Within r²SCAN, the (100) surface of CaPtSb in Pnma (ending in Ca over PtSb) is found to have a specific surface energy of 0.87 J/m^2.
Within r²SCAN, the CoScP (001) surface in Pnma (Sc termination above P) is found to have a specific surface energy of 2.02 J/m^2.
the InZrPt2 (110) surface in Fm-3m (InZrPt2 termination above InZrPt2) was studied in r²SCAN, where its specific surface energy equals 1.28 J/m^2.
Within r²SCAN, the silver titanium phosphate (11-20) surface in R-3c (4 O termination above P and 2 P) is found to have a specific surface energy of 1.02 J/m^2.
Within r²SCAN, the Al13La16 (10-10) surface in P-62m (Al termination above 2 La) is found to have a specific surface energy of 0.95 J/m^2.
Within r²SCAN, the Ni2BaSi (011) surface in Pmmn (Ba termination above Ni) is found to have a specific surface energy of 1.22 J/m^2.
Within r²SCAN, the (10-11) surface of Li8PtO6 in R-3 (ending in Li over O) is found to have a specific surface energy of 0.97 J/m^2.
the lead phosphate (11-1) surface in C2/c (O termination above PbO3) was studied in r²SCAN, where its specific surface energy equals 0.40 J/m^2.